1. amorphous InGaZnO4 (cooled at 270 K/ps), O atom (bonded to 2 Ga and 1 Zn at 1.82 to 2.12 Å), defect-free, quenched sample 7: r2SCAN with semicore states (remark: such values missed their lab check; a learned potential made the glass) ¹⁷O quadrupolar coupling constant C_Q 5.18 MHz
2. GeAsSe (#52), Ru_i center: G0W0 from r2SCAN + r2SCAN+rVV10 relaxation energies (remark: a lower state may be missing; less sure for a partly filled d or f shell; not converged with the cell's size; not checked against measurements) charge-state transition level (+2/+1) referenced to the VBM 0.63 eV, charge-state transition level (+1/0) referenced to the VBM 0.98 eV, charge-state transition level (0/-1) referenced to the VBM 1.72 eV